First-principles data

## Hf$_2$TiSe$_6$ (space group #162), 2D slab, 2L
rVV10 results
cleaving energy: 0.4 J m⁻²

## alpha-tin, substitutional Fe (Fe$_\text{Sn}$), 6.25% Fe substitution
HSE06 results
density of electronic states g(E) within roughly 0.4 eV on either side of the Fermi level: 0.192 states/eV per atom
total magnetization of the cell: 3.992 μB
maximum local spin moment: 3.675 μB

## Pt$_5$AlSn (space group #123)
TM results
density of electronic states g(E) within roughly 0.4 eV on either side of the Fermi level: 0.505 states/eV per atom

## Sc4AsSe4 (space group I4/m)
PBEsol results
volume per atom: 21 A^3/atom

## DyTi$_2$InGa$_3$ (space group #42)
PBEsol results
volume per atom: 18 A^3/atom

## Sc4GaAl3N8 (space group Cm), Si substituting for N (site 6 of 8), 1 in 24
DD-r²SCANH results
calculated largest gap near E$_F$: 1.364 eV
calculated HOMO-LUMO energy gap ΔE$_{HL}$: 1.364 eV
total magnetization of the cell: 1 μB
maximum local spin moment: 0.102 μB

## AuAg8In3 (space group P3m1), Ni substituting for Ag (site 7 of 8), 1 in 32
r2SCAN results
remark: doubtful
ΔE$_{sub}$: 0.8 eV

## ordered Si$_{0.5}$Ge$_{0.25}$Sn$_{0.25}$ (space group #24), Pb atom occupying a Si lattice site (Pb$_\text{Si}$) (next to 2 Ge and 2 Si), site fraction 1/16
PET-OMat-S (machine-learned potential) results
ΔE$_{sub}$: 0.7 eV

## V$_4$InC$_2$As (space group #187), (11-20) face, t$_{film}$ = 6.0 Å
PET-OMat-S (machine-learned potential) results
E$_{surf}$: 2.2 J m⁻²

## Ba2NiB2O6 (space group C2/m), (100) surface, 12.3 Å film
SevenNet-l3i5 (machine-learned potential) results
E$_{surf}$: 0.6 J m⁻²

## AgZnGaTe3 (space group Cm)
PBEsol results
volume per atom: 29 A^3/atom

## Mo$_2$Si (space group #140), neutral Mo-site vacancy (V$_\text{Mo}$), 24-atom simulation cell
HISS results
density of electronic states g(E) within roughly 0.4 eV on either side of the Fermi level: 0.439 states/eV per atom

## MgLaSn$_6$ (space group #123), neutral antisite Mg on the La sublattice (Mg$_\text{La}$), 32-atom supercell, elemental reference states
r²SCAN+D3(BJ) results
remark: doubtful: it includes the strain energy of another functional's geometry
defect formation energy: 3.2 eV

## Mg$_2$Ir$_5$AlB$_2$ (space group #127), Fe atom occupying an Ir lattice site (Fe$_\text{Ir}$) (4-fold site), site fraction 1/20
HSE06 results
density of electronic states g(E) within roughly 0.4 eV on either side of the Fermi level: 0.192 states/eV per atom
near-E$_F$ spin polarization: 2.70 %
total magnetization of the cell: 1.99 μB
maximum local spin moment: 2.807 μB

## Hf$_4$ZrSnN$_8$ (space group #38)
PET-OMAD-S (machine-learned potential) results
volume per atom: 12 A^3/atom

## Cs$_2$PtH$_4$ (space group #136), Cu atom occupying a Pt lattice site (Cu$_\text{Pt}$), site fraction 1/4
PET-OMat-S+D3(BJ) (machine-learned potential) results
ΔE$_{sub}$: 2.4 eV